When a Cl atom (in Cl3Hf; bonded to Hf, and to Si of the surface; one of 3 alike) of the adsorbed product of the step HfCl4 → HfCl3* + Cl* on clean (0001) surface of β-Si₃N₄ (surface concentration Γ = 0.67 nm⁻²) is calculated with PBEsol ΔSCF on r2SCAN+rVV10 geometries (remark: not checked against measurements; the surface is metastable, as it has a lower form; the product may have lower forms), the Cl 2p3/2 binding energy shift relative to Cl bonded to Hf in gas-phase HfCl₄ is -0.20 eV.

We ran r2SCAN ΔSCF on r2SCAN+rVV10 geometries on a Cl atom (bonded to Mo, and to Si of the surface) of intact adsorbed MoO2Cl2 on bare (010) surface of NiSi (space group Pnma, b < a and b < c) (surface concentration Γ = 0.89 nm⁻²) (remark: not checked against measurements; the thin slab distorts; the surface is metastable, as it has a lower form) and found that its Cl 2p3/2 XPS chemical shift referenced to Cl bonded to Mo in the free MoO₂Cl₂ molecule after addition of the adsorbate-free surface's work function is -2.89 eV, its Cl 2p3/2 initial-state shift vs. Mo-bound Cl in MoO₂Cl₂(g), adsorbate-free surface work function added is -0.44 eV and its final-state component ΔE_final of the Cl 2p3/2 shift from Cl bonded to Mo in MoO₂Cl₂ gas, after addition of the work function of the surface without adsorbate is -2.45 eV.